Task: estimate the r²SCAN+rVV10 result for ZnNaSb (P6$_3$/mmc).
Answer: net magnetic moment 0.0 μB per atom

Task: estimate the DFT-r2SCAN result for monoclinic HfO$_2$ (P2$_1$/c).
Answer: static dielectric constant 18
Experiment gives HfO2 (P21/c) a static permittivity of 17 (monoclinic).

Task: estimate the the study of doping limits (r²SCAN, against HSE06's band edges) result for Zn2Si2AsP3 (C2).
Answer: n-type doping limit below the conduction-band bottom 0.13 eV, p-type doping limit above the valence-band top -0.09 eV and lower doping limit -0.09 eV

Q: What does DFT-r2SCAN give for Pd$_4$Y$_3$ (R$\bar{3}$)?
A: The density is 7.98 g/cm³, the energy above competing phases is -8 meV/atom, the cohesive energy is 5.04 eV/atom and the states at Fermi level is 0.39 per eV per atom.

Q: What does DFT-r2SCAN give for alpha-NaFeO2-type HfSrN$_2$?
A: The density is 8.56 g/cm³, the energy above competing phases is 17 meV/atom and the cohesive energy is 6.03 eV/atom.

Task: estimate the r²SCAN+rVV10 result for InZn$_2$AgTe$_4$ (I$\bar{4}$2m).
Answer: bulk modulus 48 GPa

Task: estimate the DFT-r2SCAN result for the (1 1 2) TlPd$_6$Zr surface (P4/mmm).
Answer: surface energy 1.5 J/m²

Task: estimate the r²SCAN+rVV10 result for In$_2$MnHg$_4$Te$_8$ (I$\bar{4}$m2).
Answer: volume 34 Å³ per atom

Task: estimate the DFT-r2SCAN result for Cu15Al4Sn (P4/mmm).
Answer: root-mean-square Fermi velocity 9.99 10⁵ m/s, plasma frequency along a 7.87 eV, plasma frequency along b 7.87 eV and plasma frequency along c 6.75 eV

Q: What does DFT-r2SCAN give for SrCu2GeS4 (P3221)?
A: The electronic permittivity by r2SCAN is 6.95.

Q: What does DFT-r2SCAN give for the (1 0 0) Cu$_8$Ni surface (I4/mmm) (no spin)?
A: The surface energy is 1.9 J/m².

Q: What does r²SCAN+rVV10 give for PtCd$_7$Hg$_8$Te$_8$Se$_8$ (P1) (no spin)?
A: The density is 7.11 g/cm³ and the cohesive energy is 2.30 eV/atom.